Calculated properties

formula	space group	system	method	remark	energy of substitution [eV]
Ag2Ga2SSe3	C2, No. 5	substitutional Al on the Ga site, 1-in-8 replacement	r²SCAN+rVV10	doubtful: it includes the strain energy of another functional's geometry	-0.9
Cr5S8	C2/m, No. 12	substitutional Se on the S site (site 2 of 3), 1-in-16 replacement	r²SCAN+rVV10	not the ground state; doubtful: it includes the strain energy of another functional's geometry	0.4
InGaAl2Sb4	P-42m	Sn substituting for In, 1 in 6	SOGGA11	doubtful: it includes the strain energy of another functional's geometry	0.1
B2 TiCo	Pm-3m, No. 221	substitutional Sb on the Ti site, 1-in-16 replacement	r²SCAN	-	0.4
Hf2Cr3Mn	R-3m, No. 166	substitutional Ta on the Hf site, 1-in-8 replacement	r²SCAN-L	doubtful: it includes the strain energy of another functional's geometry	0.0
La4RhIn	C2/c, No. 15	substitutional Hg on the In site, 1-in-4 replacement	HSE06	-	0.1
BaCoSO	P21/m	As substituting for S, 1 in 8	r²SCAN	-	2.4
La2AsSe	I41/amd, No. 141	substitutional Sb on the As site, 1-in-8 replacement	r²SCAN	-	0.9